Calculated properties

## Na2Ti6O13 (disodium hexatitanate) [C2/m], neutral O vacancy (site 1 of 7), 42-atom supercell, elemental reference states
SevenNet-0 (machine-learned potential) results
formation enthalpy: 4.84 eV

## ordered ReSe0.5Te1.5 [P-1], neutral Se vacancy, 36-atom supercell, elemental reference states
PET-OMat-S (machine-learned potential) results
remark: doubtful: it includes the strain energy of another functional's geometry
formation enthalpy: 2.60 eV